Computed values

compound & symmetry & case & method & remark & result \\
\hline
3C-SiC & F$\bar{4}$3m & Mo dopant on a C site (Mo$_\text{C}$), +2 charge state, Mo displaced from the lattice site on relaxation, without phonon–carrier scattering & r²SCAN + T-matrix and Boltzmann transport & this method missed its lab check on dopants that give free carriers; the defect's scattering is probably a little low; may not be converged in the phonon mesh; rough, as it's largely extrapolated to long waves & lattice part of the thermal conductivity at 300 K with 1 × 10²¹ defects per cm³ 55.0 W/(m·K) \\
formation of RhH(Me-amd)Cl(CO)$_2$ from Rh(Me-amd)(CO)$_2$ and HCl by gas-phase oxidative addition & - & Me-amd: N,N'-dimethylacetamidinate & transition-state theory with Eckart tunneling on PBE0-D3(BJ)//ωB97X-D3(BJ) & the same calculation in ωB97M-V missed its lab check on rates; may be far slower at low pressure & log10(k$_∞$/cm³ molecule⁻¹ s⁻¹) at 100 °C -22.7; log10(k$_∞$/cm³ molecule⁻¹ s⁻¹) at 200 °C -20.8; log10(k$_∞$/cm³ molecule⁻¹ s⁻¹) at 300 °C -19.5; log10(k$_∞$/cm³ molecule⁻¹ s⁻¹) at 400 °C -18.6 \\
co-substituted layered hexagonal Al$_{0.75}$Sc$_{0.25}$N (no buckling allowed) with Zn at a cation fraction of 8.33% and O at an anion fraction of 8.33% & - & fully relaxed, single Al$_{32}$Sc$_{12}$Zn$_4$N$_{44}$O$_4$ SQS & r²SCAN & not checked against measurements & cell parameter a 3.403 angstrom; lattice constant c 4.298 angstrom \\
a-InGaZnO (In:Ga:Zn = 1:3:2) & - & Zn atom (bonded to 3 O; to 4 O without the defect; 3.90 Å from the defect) at an O vacancy holding one H (charge +1; as H on metal; the missing O was bonded to 1 In, 1 Ga and 2 Zn; nearest metals Ga at 1.8 Å, Zn at 1.9 Å, In at 2.4 Å, Zn at 2.6 Å and Ga at 3.6 Å) & r²SCAN & not checked against measurements; a learned potential made the glass; without the cell's charged background, about 0.2 eV higher per unit of positive charge; with the core hole its sign may differ & Zn 1s binding energy shift in the initial-state approximation, relative to the Zn mean in the pristine film 0.84 eV; initial-state Zn 1s core-level binding energy shift relative to the same atom in the defect-free structure 0.96 eV \\
monoclinic (P21/c) ZrO2 with Mg on 3.12% of the cation sites and W on 3.12% of the cation sites & - & stress-free, one quasi-random Zr30MgWO64 cell & r²SCAN+rVV10 & - & mean q$_B$(Mg) 1.78 e; mean q$_B$(Zr) 2.68 e; mean q$_B$(W) 3.13 e; mean q$_B$(O) -1.33 e \\
amorphous SiO2 with 4.1 OH per nm² & - & MoCl5 adsorbed on a full inhibitor layer of benzotriazole (bound by benzotriazole + OH* → C6H4N3* + H2O; 2.1 per nm²), less one molecule per cell,, 1.45 nm² cell & transition-state theory on HSE06-D3(BJ)//r²SCAN+rVV10 & not checked against measurements; one patch of a glass that a learned potential made; the reference layer relaxed to a lower form; the slab has a lower form; with estimated vibrations & k$_B$ T² d ln k$_{des}$/dT for molecular desorption at 400 °C 1.01 eV; log10 of the molecular desorption rate constant in s⁻¹ at 250 °C 8.2; log10 of the molecular desorption rate constant in s⁻¹ at 400 °C 10.4; log10 of the molecular desorption rate constant in s⁻¹ at 550 °C 11.7 \\
amorphous InGaZnO$_4$ & - & Ga atom (with a share of the trapped electrons; neighbours O at 1.92, 1.93, 1.95 and 2.02 Å; nearest metal Zn at 3.07 Å; 1.85 Å from the defect) at an O vacancy (charge 0; the missing O was bonded to 3 In and 1 Ga; nearest metals Ga at 1.8 Å, In at 2.0 Å, In at 2.3 Å, In at 2.6 Å and Ga at 3.6 Å) & r²SCAN & a learned potential made the glass; it may ionize in a larger cell & increase in s-electron count within the atomic sphere relative to the same atom without the defect 0.07 \\
H interstitial in amorphous In-Ga-O (In:Ga = 2:1) & - & realization no. 5 of the 180-atom cell, electron chemical potential at the CBM, atomic reference ½H$_2$ & DD-PBE0 & a learned potential made the glass; not checked against measurements & E$_{form}$ (q = +1, most stable site) -0.88 eV; energy of formation at the most favourable site (charge -1, only the hydride included at -1) 0.51 eV \\
amorphous HfO$_2$ film surface with an areal OH density of 6.7/nm² & - & reaction O-H* + HfCl4 → O-HfCl3* + HCl at a full inhibitor layer of pyrrole (bound by pyrrole + OH* → C4H4N* + H2O; 3.3 per nm²), less one molecule per cell,, lateral cell area 1.19 nm², under 10 Pa of gas & transition-state theory on optB88-vdW//r²SCAN+rVV10 & not checked against measurements; one patch of a glass that a learned potential made; with estimated vibrations & E$_a$(from adsorbed state, 250 °C) in the Arrhenius rate law 1.33 eV; base-10 logarithm of the unimolecular rate constant from the adsorbed state in s⁻¹ at 250 °C 0.3; log10 of the backward rate constant (s⁻¹) at 250 °C 10.2; base-10 logarithm of the product desorption rate constant in s⁻¹ at 250 °C 12.4; decadic logarithm of the reaction probability per incident molecule at 250 °C 0.0 \\
amorphous In-Ga-Zn oxide (In:Ga:Zn = 2:1:3) & - & Zn atom (with a share of the trapped electrons; neighbours O at 2.04, 2.04 and 2.07 Å; nearest metal Zn at 2.43 Å; 3.61 Å from the defect) at interstitial H (charge -1; as a hydroxyl; nearest metals Zn at 2.3 Å, Zn at 2.4 Å, Zn at 2.5 Å, In at 2.5 Å and Zn at 2.7 Å) & r²SCAN & a learned potential made the glass; it may ionize in a larger cell; metals trap two of the electrons, and in HSE06 such forms are almost never as stable as charge +1; includes a lasting rearrangement of the glass & increase in s-electron count within the atomic sphere relative to the same atom without the defect 0.08 \\
a-InGaZnO (In:Ga:Zn = 4:1:1) & - & O atom (neighbours Ga at 1.79 Å (which has 4 O), In at 2.08 Å (5 O), In at 2.17 Å (6 O); 2.7 Å from the defect) at an O vacancy holding one H (charge +1; as H on metal; the missing O was bonded to 2 In and 1 Ga; nearest metals In at 2.0 Å, In at 2.2 Å, Ga at 2.9 Å, In at 3.3 Å and In at 3.9 Å) & HSE06 ΔSCF on r²SCAN geometries & not checked against measurements; a learned potential made the glass; includes a lasting rearrangement of the glass; without the cell's charged background, about 0.2 eV higher per unit of positive charge & XPS chemical shift ΔE$_b$ of the O 1s level relative to its mean in the defect-free film 0.26 eV \\
gas-phase oxidative addition Ru(C2H5)Cp(CO) + SiH2Cl2 → Ru(SiH2Cl)(C2H5)CpCl(CO) & - & - & r²SCAN-D4//ωB97X-D3(BJ) & the same calculation in ωB97M-V missed its lab check on transition metals' reaction enthalpies; the bond is only partly broken in the product & enthalpy change from reactants to products at 298 K -44.7 kJ/mol \\
single Nb adatom on a MoS$_2$ monolayer & - & before reaction with the surface & r²SCAN+rVV10 & this method missed its lab check & adatom adsorption energy vs. free atom, sign chosen so that positive means bound 2.63 eV \\
a-InGaZnO (In:Ga:Zn = 4:2:3) & - & In atom (bonded to 6 O at 2.06 to 2.44 Å), defect-free, melt-quenched sample 5 & LAK on r²SCAN geometries & such values missed their lab check, which had only other elements; a learned potential made the glass; the sign means little, as η is near 1 & ¹¹⁵In quadrupolar coupling constant C_Q -312 MHz \\
amorphous In-Ga-Zn oxide (In:Ga:Zn = 3:2:1) & - & O atom (bonded to 2 In and 1 Zn; 3.80 Å from the defect) at an O vacancy holding two H (charge +2; as one H on metal and a hydroxyl; the missing O was bonded to 2 In and 1 Zn; nearest metals In at 1.9 Å, Zn at 2.3 Å, In at 2.6 Å, Ga at 2.9 Å and Ga at 3.3 Å) & r²SCAN & not checked against measurements; a learned potential made the glass; without the cell's charged background, about 0.2 eV higher per unit of positive charge; with the core hole its sign may differ & O 1s binding energy shift in the initial-state approximation, relative to the O mean in the pristine film 0.35 eV; initial-state O 1s core-level binding energy shift relative to the same atom in the defect-free structure 0.18 eV \\
layered hexagonal (held flat) AlN with Ca on 18.8% of the cation sites and compensating vacancies on 6.25% of the N sites & - & stress-free, one quasi-random Al39Ca9N45 cell & r²SCAN+rVV10 & - & unit-cell volume per cation site 21.68 Å^3; c/a ratio 1.296 \\
[Sc(C$_2$H$_6$O$_7$P$_2$)(H$_2$O)$_5$]⁺(aq) & - & capped trigonal prismatic, singlet, ligand bound by 2 phosphoryl O, protonated at alcohol O and phosphoryl O ×2; ligand, in any protonation state: 1-hydroxyethane-1,1-diphosphonate & B3LYP-D4/C-PCM with no outer waters & - & highest normal-mode frequency (harmonic) 3830 1/cm \\
carbon–niobium neutral-atom pair in isolation & - & lowest state found, impact parameter b = 0, vs. E$_{cm}$ & scalar-relativistic LDA & not checked against measurements & distance of closest approach at 1 eV 1.259 angstrom; distance of closest approach at 3 eV 1.225 angstrom; distance of closest approach at 10 eV 1.138 angstrom; distance of closest approach at 30 eV 1.002 angstrom; distance of closest approach at 100 eV 0.803 angstrom; distance of closest approach at 300 eV 0.602 angstrom \\
scission of surface-bound CH$_3$C(C)(CH$_2$)NH$_2$ into surface-bound CH$_3$C(CH$_2$)NH$_2$ and a carbon adatom on Co(0001) & - & - & rev-vdW-DF2 & - & d(C–C) at the saddle point for the bond being cleaved 2.01 angstrom; abs(ν$_{imag}$) at the TS, rigid slab 184 1/cm; net Bader charge of the adsorbate at the transition state -0.80 e; ZPE(TS) − ZPE(reactant state) -0.05 eV \\
insertion reaction Al(CH$_3$)$_2$Cl + SiH$_2$ → Al(SiH$_2$Cl)(CH$_3$)$_2$ in the gas phase & - & - & ωB97X-D3(BJ) & - & product Al-Cl distance for the bond that was broken 3.69 angstrom; Mayer's bond order for the ruptured aluminum-chlorine bond in the reaction product 0.03; d(Al–Si) of the new bond in the product 2.45 angstrom; BO_Mayer(Al–Si) of the new bond in the product 0.86; d(Si–Cl) of the new bond in the product 2.08 angstrom; BO_Mayer(Si–Cl) of the new bond in the product 1.06 \\
Cu impurity in the Σ5 (001) twist GB of bcc Mo & - & A = 0.99 nm² per solute & r²SCAN & not checked against measurements & E$_{seg}$^FS (substitutional site in bulk Mo → as-cleaved surface site, negative = bound) -1.33 eV \\
clean (110) facet of W & - & reaction [S]* + Mo(NMe2)4 → NMe2* + [S]Mo(NMe2)3* (Mo(NMe2)4 = tetrakis(dimethylamido)molybdenum) at a full inhibitor layer of butanethiol (bound by BuSH → C4H9* + S* + ½ H2; 2.7 per nm²), surface cell area 1.48 nm² & r²SCAN+rVV10 & not checked against measurements & energy of the adsorbed products relative to the separated reactants -0.72 eV; energy of the separated products relative to the separated reactants 1.67 eV \\
aqueous cleavage of the Si-O bond of Si(CH3)-O at a corner of the cage Si4O6, whose other corners bear H (a cluster model of a low-k organosilicate) by OH⁻ & - & associative attack at 1 molar etchant, with 3 more water molecules included explicitly & ωB97M-V/SMD//B3LYP-D4 & this method missed its lab check; the change with temperature is unreliable & Δ‡G at 80 °C (greatest increase from the reactants or any preceding local minimum) 62.4 kJ/mol; log10 of the Eyring rate constant per bond (s⁻¹) at 80 °C and 1 M etchant 3.6 \\
the gas-phase dissociation Ga(allyl)Me2⁻ → Ga(allyl)Me + CH3⁻ & - & - & ωB97M-V//ωB97X-D3(BJ) & not checked against measurements & ΔE$_{diss}$(0 K) 3.20 eV \\
antipolar orthorhombic (Pbca) Hf0.5Zr0.5O2 with Dy on 18.8% of the cation sites and compensating vacancies on 4.69% of the O sites & - & stress-free, one quasi-random Hf13Zr13Dy6O61 cell & HSE06 on r²SCAN+rVV10 geometries & not checked against measurements; the polar phase is strongly distorted; a more distorted form of the stress-free polar phase is lower; the antipolar phase is strongly distorted; a more distorted form of the stress-free antipolar phase is lower; 4f levels left out & energy of the highest filled state with respect to the polar Pca2_1 phase's, with the anions as the alignment reference 0.10 eV; CBM relative to the polar Pca21 phase's CBM, anion-aligned 0.16 eV \\
Hf(MeCp)2Me(OMe) adsorbed on Si(100)-(2×1), with one Cl on each dimer atom & - & coverage 0.42 per nm², intact & r²SCAN+rVV10 & at best metastable, as a reacted form is lower in r2SCAN+rVV10 & surface preparation energy (distortion to the adsorption geometry) 0.01 eV; adsorbate distortion energy 0.01 eV; adsorbate-surface interaction energy E$_{int}$ at the adsorbed geometry -0.62 eV; nonlocal correlation contribution to the adsorption energy (dispersion) -0.45 eV \\
clean CoSi$_2$(111) surface with Si–Co–Si trilayer termination & - & surface Si atom (bonded to 2 Co and Si, and to C of the adsorbate; 0.1 Å above the adsorbate-free surface's top heavy atom) beside reacted CF (split into C (on Si) and F (on Si)), adsorbed at a surface density of 0.91 × 10¹⁴ per cm² & RPBE ΔSCF on r²SCAN+rVV10 geometries & its lab check passed, but had no case like this; other products may be lower & binding energy E$_b$ of the silicon 2p3/2 level with respect to the Fermi energy after calibration to one experimental line 99.22 eV; Si 2p3/2 chemical shift referenced to the substrate's own Si 2p3/2 line -0.28 eV \\
ruthenium thermal ALD on Ru(0001), precursor RuH$_2$(PF$_3$)$_4$, second reactant O$_2$, third reactant CH$_3$OH & - & doses: 10 Pa for 2 s then 100 Pa for 10 s then 100 Pa for 10 s, with 5 s purges & a mean-field microkinetic model on rev-vdW-DF2 (worse than guessing on published processes) & this model missed its lab check; no growth of Ru, with solid RuO2 favoured; that may be false, as this functional puts deposition too far uphill; a gap in growth may be false, as a full layer can jam in the model & net areal density of Ru atoms added per cycle at 300 °C 0.0054 atoms/nm² \\
protolytic ligand substitution of MoF$_6$(g) with (CH$_3$)$_3$CNH$_2$(g) that produces Mo((CH$_3$)$_3$CNH)F$_5$(g) and releases HF(g) & - & - & transition-state theory with Eckart tunneling on r²SCAN-D4//ωB97X-D3(BJ) & the same calculation in ωB97M-V missed its lab check on rates & log10(k$_∞$/cm³ molecule⁻¹ s⁻¹) at 100 °C -23.7; log10(k$_∞$/cm³ molecule⁻¹ s⁻¹) at 200 °C -21.9; log10(k$_∞$/cm³ molecule⁻¹ s⁻¹) at 300 °C -20.7; log10(k$_∞$/cm³ molecule⁻¹ s⁻¹) at 400 °C -19.9 \\
gaseous TiClBr⁻ & - & quartet, anion of: bromochlorotitanium & PBE0-D3(BJ)//ωB97X-D3(BJ) & a ground state's spin is unsure; the ion may have a lower form & change in electronic energy from quartet to doublet 0.20 eV \\
h-BN-like AlN with 29.2% Sc substitution on the cation sublattice, layers constrained to be planar & - & fully relaxed, single Al$_{34}$Sc$_{14}$N$_{48}$ SQS & HSE06 on r²SCAN+rVV10 geometries & this method missed its lab check & theoretical bandgap (counting any defect levels) 2.8 eV \\
the aqueous reaction SiHF(SiH3)2 + H2O → HF + SiH(OH)(SiH3)2 & - & undissociated molecules at 1 mol/L in pure water, no explicit solvent & ωB97M-V/SMD//B3LYP-D4 & checked against only a few measurements; the continuum hydrates HF too weakly & change in Gibbs energy on reaction at 25 °C 32.0 kJ/mol; ΔE$_{rxn}$ (electronic) 40.6 kJ/mol \\